PBEsol predicts that rocksalt LaO (Fm-3m) has a theoretical density of 7.759 g/cm3, an average nearest-neighbour interatomic distance of 2.550 Å, a unit-cell edge length a of 5.099 Å and an average of the 6 shortest interatomic distances from the O site of 2.550 Å. Experiment gives it a = 5.144 Å (rock salt, phase prepared at high pressure).